First-principles data

Within ωB97M-V//ωB97X-D3(BJ), gaseous Mo(acac)2 (name: bis(acetylacetonato)molybdenum) is found to have a spin multiplicity of the lowest electronic state of 5.